| crystal | symmetry | method | bulk modulus B [GPa] |
|---|---|---|---|
| Fr2KIBr2 | C2/m, no. 12 | PET-MAD-S 1.6 (machine-learned potential) | 9 |
| Ba3SSe2 | C2/c, no. 15 | PBEsol | 42 |
| ZrTi3S7Se | P3m1 | rVV10 | 40 |
| HfV2Pd2 | Cmcm, no. 63 | PBEsol | 174 |
| Cs2RbRhCl6 | Fm-3m, no. 225 | PET-MAD-S 1.6 (machine-learned potential) | 20 |
| YInSSe | R3m, no. 160 | r2SCAN | 30 |
| AlInSSe2 | Cc, no. 9 | PBEsol | 25 |
| RbYTe2 | R-3m, no. 166 | PET-OMat-S (machine-learned potential) | 27 |
| ZrZnAg | I4mm | PBEsol | 114 |
| Ti2W2Ru | I4/mmm, no. 139 | PET-OMat-S (machine-learned potential) | 212 |
| MgBeSnPbP2As2 | P1, no. 1 | SevenNet-0 (machine-learned potential) | 50 |
| Zr3Ta3SiAs2 | P-62m | SevenNet-0 (machine-learned potential) | 151 |